Simulation summary

PBEsol predicts that a Nb dopant on a W site (Nb_W) in tetragonal tungsten disilicide (1 in 9) has a lattice constant a of 3.209 Å, a lattice constant c of 7.857 Å, a mean distance from the doped site to its 10 nearest neighbours of 2.626 Å and a change in volume per atom of 0.773 %.

r2SCAN predicts that a Sb dopant on a Ge site (Sb_Ge) (site 3 of 8) in Ge2 Si1 (No. 156) (12.5% Sb) has a lattice constant a of 4.008 Å, a lattice constant c of 19.75 Å, a mean distance from the doped site to its 4 nearest neighbours of 2.579 Å and a change in volume per atom of 5.084 %.

PBEsol predicts that an Au dopant on a Co site (Au_Co) (next to 2 Co, 2 Pt and 6 Si) in Co2 Pd1 Pt1 Si4 (No. 6) (1 in 8) has a lattice constant a of 5.302 Å, a lattice constant b of 3.428 Å, a lattice constant c of 5.859 Å, a mean distance from the doped site to its 10 nearest neighbours of 2.619 Å and a change in volume per atom of 2.197 %.

PBE+D3(BJ) predicts that ordered W0.25Mo0.75Se2 (No. 187) has a lattice constant a of 3.276 Å and a lattice constant c of 25.45 Å.